Calculated properties

## 4H-SiC(0001), with one H on each top Si atom, surface Si atom (bonded to 3 C, and to O of the adsorbate; level with the adsorbate-free surface's top heavy atom; one of 2 alike) beside reacted O2 (split into 2 × OH (with H from the slab, on Si)), coverage 1.02 per nm²
r2SCAN+rVV10 results
remark: other products may be lower
d$_{min}$(Si–C): 1.87 Å
longest Si-C bond distance: 1.88 Å
Si(surface)-O(adsorbate) bond distance: 1.64 Å